| compound | space group | system | method | remark | result |
|---|---|---|---|---|---|
| Y2TiIn2 | Immm | on the lattice of Y2ScIn2 | DFT-HSE06 | - | total magnetic moment per atom 0.43 μB/atom |
| V6CoPd | No. 200 | - | DFT-r2SCAN | - | enthalpy of formation -0.14 eV atom⁻¹ |
| rutile SnO2 | - | sheared by +2.4% between the [001] and [110] axes | DFT-r2SCAN | - | min. optical phonon freq. at Γ (imag. as negative) 119.2 cm-1 |
| kotulskite (PdTe) | No. 194 | - | DFT-PBEsol | - | near-Fermi-level density of states (DOS, window half-width ≈ 0.2 eV) 0.508 states/eV per atom; ⟨v_F⟩ 5.911 10⁵ m/s |
| MoGaOI4 | C2 | - | rVV10 | - | total magnetic moment per atom 0.14 μB/atom |
| Hf3ZrO8 | P-4m2 | -0.75% biaxial strain in the (100) plane | DFT-HSE06 | - | computed band gap 6.02 eV |
| CdAs2 | No. 98 | - | DFT-HSE06 | without LO-TO splitting | highest phonon wavenumber at q = 0 (without LO–TO splitting) 265 cm-1 |
| Cs2TlVSe4 | I-42m | - | DFT-PBEsol | - | volume per atom 34.0 Å³ per atom |